r²SCAN run on Ta6BCN (P312) finished: density = 14.91 g/cm³, ΔE vs. competing phases = 27 meV atom⁻¹, cohesive energy per atom = 8.13 eV per atom, density of states at the Fermi level = 0.22 per eV per atom
RPBE run on rock-salt manganese mononitride(110) surface (Fm-3m) finished: E_ads(H) from RPBE = -0.36 eV, OH adsorption energy (RPBE) = -0.18 eV, energy of adsorption of H minus that of OH using the Hammer–Hansen–Nørskov revised PBE (RPBE) functional = -0.18 eV
r²SCAN run on Sc33GeN31 (P4mm) finished: modulus of elasticity in shear = 149 GPa, E = 358 GPa
r²SCAN run on BaLaAlHfO6 (F-43m), (210) surface finished: surface energy σ = 1.40 J m-2
GGA-PBEsol run on Th3As2Se (Immm) finished: calculated electronic band gap = 0.00 eV
r²SCAN run on BaGdO2 (R-3m), (10-11) surface finished: WF = 2.63 eV
r²SCAN+rVV10 run on SnP2N4 (Pna21), (010) surface finished: surface energy σ = 1.41 J m-2
r²SCAN run on CaMgSi (P-62m) finished: density = 2.26 g/cm³, cohesive energy per atom = 3.31 eV per atom
r²SCAN run on CaZr(PO4)2 (Pnma) finished: E_form = -3.07 eV per atom
r²SCAN run on actinium cadmium oxide Ac2CdO4 (Pbca) finished: E_form = -2.87 eV per atom
HSE run on Na3Ba4AgTe4F4 (P-42m) finished: calculated electronic band gap = 3.17 eV
r²SCAN run on calcium metatantalate (Pnma) finished: E_form = -3.30 eV per atom
r²SCAN run on holmium aluminum germanide Ho2AlGe2 (Immm), (010) surface finished: WF = 4.18 eV
HSE06+D3 run on CaPt17S36 (P2/m) finished: E_form = -0.43 eV per atom
r²SCAN run on barium hafnium arsenide BaHfAs2 (R-3m) finished: magnetic moment per atom = 0.00 Bohr magnetons per atom
r²SCAN run on TiVCo2SnBi(110) surface (P-4m2), no spin finished: surface energy σ = 1.87 J m-2
r²SCAN+rVV10 run on Sc2Ni3ZnSb3 (P3m1) finished: E_form = -0.70 eV per atom
G0W0 from r²SCAN (with r²SCAN's spin-orbit coupling added) run on indium aluminum oxide InAlO3 (C2/m) finished: calculated minimum direct band gap (G0W0+SOC) = 5.32 eV, calculated G0W0+SOC direct–fundamental gap difference = 0.12 eV
DD-r²SCANH with spin-orbit coupling run on Ca3CdSe4 (Pm-3m) finished: calculated electronic band gap = 0.79 eV
r²SCAN run on ruthenium germanide Ru4Ge3 (I-43d) finished: maximum local moment m_max = 0.30 μ_B, magnetisation μ_0M = 0.14 T, absolute DOS spin polarization at E_F = 55 %, ferromagnetic stabilization energy relative to the lowest competing magnetic order = 5 meV per magnetic atom
r²SCAN+rVV10 run on dibarium titanate (I4/mmm) finished: density = 6.06 g/cm³, ΔE vs. competing phases = -10 meV atom⁻¹, cohesive energy per atom = 6.30 eV per atom [measured: Ba2TiO4 (P21/c): density 5.3 g/cm³ (pycnometric)]
HSE run on zinc-blende ruthenium monocarbide finished: calculated E_g^dir = 1.76 eV
r²SCANh run on barium manganese beryllium phosphide Ba12Mn23BeP24 (I222) (remark: the magnetic order is undecided) finished: maximum local moment m_max = 4.00 μ_B, magnetisation μ_0M = 0.04 T
r²SCAN run on CdSi20As2 (P-3m1) finished: density = 2.78 g/cm³, ΔE vs. competing phases = 52 meV atom⁻¹, cohesive energy per atom = 4.34 eV per atom